DFT results

According to PET-OMat-S+D3(BJ) (machine-learned potential), trigonal ordered MoS0.25Se0.75Te (P3m1, No. 156) ((0001) plane strained biaxially by -1.6%) has an energy difference ΔE with respect to the unstrained lattice of 6.840 meV atom⁻¹ and an average in-plane stress (σxx + σyy)/2 (tensile > 0) of -3.275 GPa.

According to MACE-MPA-0 (machine-learned potential), rhombohedral ordered Mg0.5Zn0.5GeO3 (R3, No. 146) (-1.2% strain applied along the [11-20] axis) has an energy difference ΔE with respect to the unstrained lattice of 1.159 meV atom⁻¹ and a stress along the uniaxial loading direction (positive for tension) of -3.026 GPa.